Computed values

RPBE ΔSCF on r2SCAN+rVV10 geometries run on bare NiSi(010), in the setting Pnma, whose b is the shortest axis, C atom (bonded to H and 2 C, and to Ni of the surface) of intact adsorbed Ru(EtCp)2, coverage 0.44 per nm² (remark: not checked against measurements; the thin slab distorts; the surface is metastable, as it has a lower form; partly dissociated, with a bond stretched by over 18%) finished: ΔEB(C 1s) after adding the work function Φ of the adsorbate-free surface, relative to C bound to H, 2 C and Ru in gaseous (EtCp)2Ru (1.43, 1.43 and 2.18 Å from its non-H neighbors) = -1.12 eV
PBEsol ΔSCF on r2SCAN+rVV10 geometries run on F-terminated α-cristobalite SiO2(101) (4.9 F/nm²), C atom (bonded to 3 H and N; one of 8 alike) of intact adsorbed Sn(NMe2)4, θ = 0.61 nm⁻² (remark: not checked against measurements) finished: C 1s core-level shift relative to C bonded to 3 H and N in gas-phase Sn(NMe2)4 = 0.78 eV
r2SCAN ΔSCF on r2SCAN+rVV10 geometries run on pristine Al(111), C atom (in CO; bonded to O, and to 3 Al of the surface) of the adsorbed product of the step Co(C5H5)(CO)* → Co(C5H5)* + CO* (earlier: CoCp(CO)2 dissociates at its bond to CO), θ = 0.91 nm⁻² (remark: not checked against measurements; the product may have lower forms) finished: vacuum-referenced C 1s binding-energy shift ΔEb (adsorbate-free work function φ added) from C attached to O and Co in gaseous (η⁵-C₅H₅)Co(CO)₂ = -4.27 eV, initial-state part of the C 1s shift (relative to C bonded to O and Co in gaseous CoCp(CO)2, after adding the adsorbate-free surface's work function) = -0.58 eV, final-state (screening) part of the C 1s shift (relative to C bonded to O and Co in gaseous CoCp(CO)2, after adding the adsorbate-free surface's work function) = -3.69 eV
PBEsol ΔSCF on r2SCAN+rVV10 geometries run on Si(100)-(2×1), with one H on each dimer atom, C atom (in C5H12CuNO; bonded to 3 H and N; one of 2 alike) of the adsorbed product of the step Si-H* + Cu(dmap)2 → Si-Cu(dmap)* + Hdmap (dmap = 1-dimethylamino-2-propoxo), coverage 0.85 per nm² (remark: not checked against measurements; the product may have lower forms) finished: C 1s binding energy shift relative to C bonded to 4 H in gas-phase CH4 = -0.26 eV
HSE06 ΔSCF on r2SCAN+rVV10 geometries run on fluorinated wurtzite ZnO(0001), with 5.6 bridging F per nm², C atom (in C2H3O2; bonded to 2 O and C) of reacted acetic acid (split into C2H3O2 (on Zn) and H (on F)), coverage 0.92 per nm² (remark: not checked against measurements; the slab has an unscreened polarization field; other products may be lower; less sure, as electrons probably drifted into a level that the hole pulls down) finished: C 1s core-level shift with respect to C bound to 2 O and another C in gaseous AcOH = -1.24 eV
r2SCAN ΔSCF on r2SCAN+rVV10 geometries run on HfO2(001) (monoclinic, clean surface), C atom (bonded to H and 2 C; one of 5 alike) of intact adsorbed aniline, θ = 0.95 nm⁻² (remark: not checked against measurements; the surface is metastable, as it has a lower form) finished: core-level C 1s binding-energy shift relative to C bonded to H and 2 C in gaseous aniline, a mean over 5 such atoms = 0.40 eV, initial-state part of the C 1s shift (relative to C bonded to H and 2 C in gaseous aniline, a mean over 5 such atoms) = 1.32 eV, final-state (screening) part of the C 1s shift (relative to C bonded to H and 2 C in gaseous aniline, a mean over 5 such atoms) = -0.92 eV
r2SCAN ΔSCF on r2SCAN+rVV10 geometries run on AlN(0001), with three F for every four top Al atoms, C atom (bonded to 3 H and C) of intact adsorbed acetic acid, coverage 1.00 per nm² (remark: not checked against measurements; the slab has an unscreened polarization field; a bond of the surface opens) finished: C 1s core-level shift with respect to C bound to 3 H and another C in gaseous AcOH = 0.56 eV, initial-state contribution to the C 1s core-level shift relative to C bonded to 3 H and C in gas-phase AcOH = 1.60 eV, C 1s BE shift due to final-state effects (ref. C bound to 3 H and C in AcOH vapour) = -1.04 eV
PBEsol ΔSCF on r2SCAN+rVV10 geometries run on clean β-Si3N4(0001) slab, C atom (bonded to 2 F and 2 C; C-F 1.31 to 1.42 Å, C-C 1.57 Å) of intact adsorbed octafluorocyclobutane, θ = 0.67 nm⁻² (remark: not checked against measurements; the surface is metastable, as it has a lower form; at best metastable, as a reacted form is lower; less sure, as electrons probably drifted into a level that the hole pulls down) finished: core-level C 1s binding-energy shift (relative to C bonded to 2 F and 2 C in gaseous C4F8) = -0.67 eV
r2SCAN ΔSCF on r2SCAN+rVV10 geometries run on clean (111) surface of Cu2O, C atom (in C2H5; bonded to 3 H and C) of reacted ZnEt2 (split into C2H5Zn (on Cu and O) and C2H5O (with O from the slab, with no bond to the surface)), θ = 0.81 nm⁻² (remark: not checked against measurements; another termination may be more stable; the surface is metastable, as it has a lower form; includes a rearrangement of the slab; other products may be lower) finished: C 1s CLS referenced to C bonded to 3 H and C in the free ZnEt2 molecule = 0.03 eV, initial-state part of the C 1s shift (relative to C bonded to 3 H and C in gaseous ZnEt2) = 1.16 eV, screening part of the C 1s XPS binding-energy shift relative to C bonded to 3 H and one C in gas-phase DEZ = -1.13 eV
HSE06 ΔSCF on r2SCAN+rVV10 geometries run on hydroxylated MgO(111) substrate with 13.1 × 10¹⁴ bridging OH groups/cm², C atom (in C6H18HfN3; bonded to 3 H and N; one of 6 alike) of the adsorbed product of the step O-H* + Hf(NMe2)4 → O-Hf(NMe2)3* + HNMe2, θ = 1.09 nm⁻² (remark: not checked against measurements; the product may have lower forms) finished: core-level C 1s binding-energy shift relative to C bonded to 3 H and N in gaseous Hf(NMe2)4, a mean over 8 such atoms = -2.71 eV
PBEsol ΔSCF on r2SCAN+rVV10 geometries run on bare W(110), C atom (in C6H5S; bonded to H and 2 C, and to W of the surface; C-C 1.44 Å, C-surface W 2.53 Å; one of 2 alike) of reacted PhSH (split into C6H5S (on W) and H (on W)), coverage 0.88 per nm² (remark: not checked against measurements; other products may be lower) finished: core-level C 1s binding-energy shift (relative to C bonded to H and 2 C in gaseous PhSH, which has several such atoms, after adding the adsorbate-free surface's work function) = -0.56 eV
PBEsol ΔSCF on r2SCAN+rVV10 geometries run on pristine Pd(111), C atom (in C5H5; bonded to H and 2 C, and to Pd of the surface; one of 5 alike) of reacted MgCp2 (split into C5H5Mg (on Pd) and C5H5 (on Pd)), θ = 0.95 nm⁻² (remark: not checked against measurements; other products may be lower) finished: core-level C 1s binding-energy shift (relative to C bonded to H, 2 C and Mg in gaseous MgCp2, after adding the adsorbate-free surface's work function) = -0.51 eV